First-principles data

Task: estimate the HSE06+SOC result for the CdSe/Hg0.4375Cd0.125Mg0.4375Se heterojunction, pseudomorphic on Zn0.125Cd0.875Se(001).
Answer: barrier height for electrons going from CdSe to Hg0.4375Cd0.125Mg0.4375Se -0.0549 eV, barrier height for holes going from CdSe to Hg0.4375Cd0.125Mg0.4375Se 0.0635 eV, calculated band gap of CdSe 1.37 eV and calculated band gap of Hg0.4375Cd0.125Mg0.4375Se 1.38 eV

Task: estimate the r2SCAN+rVV10 result for hexagonal GaS(0001) on top of cubic CdSe(110).
Answer: W_sep 0.194 J/m^2, minimum distance across the interface d_min 3.49 Å and interface dipole potential -0.142 eV

Q: What does r2SCAN+rVV10 with HSE06 band edges give for a film of cubic NaCl(100) on orthorhombic AlInN2(100) [wurtzite (11-20)]?
A: The barrier height for holes going from NaCl to AlInN2 is -3.15 eV and the barrier height for electrons going from AlInN2 to NaCl is 1.02 eV.

Task: estimate the r2SCAN+rVV10 result for Fm-3m Al(111) on Fm-3m CoSi2(111).
Answer: W_sep 2.20 J/m^2, minimum distance across the interface d_min 2.45 Å and contact potential difference Φ(Al) − Φ(CoSi2) -1.07 eV

Task: estimate the r2SCAN+rVV10 with HSE06 band edges result for a film of hexagonal SrCuAs(10-10) on cubic BaSnO3(100).
Answer: barrier height for holes going from SrCuAs to BaSnO3 3.52 eV and barrier height for electrons going from BaSnO3 to SrCuAs 1.46 eV

Task: estimate the r2SCAN+rVV10 result for rhombohedral CaSnO3(0001) on top of hexagonal WSe2(0001).
Answer: W_sep 0.457 J/m^2, minimum distance across the interface d_min 3.19 Å and interface dipole potential -0.590 eV

Q: What does r2SCAN+rVV10 give for orthorhombic SrHfO3(101) on top of tetragonal HfO2(001)?
A: The W_sep is 1.81 J/m^2, the minimum distance across the interface d_min is 2.00 Å and the interface dipole potential is -0.766 eV.

Task: estimate the r2SCAN+rVV10 result for cubic TiN(100) on top of tetragonal W2B(211).
Answer: W_sep 2.58 J/m^2, minimum distance across the interface d_min 2.16 Å and contact potential difference Φ(TiN) − Φ(W2B) -2.15 eV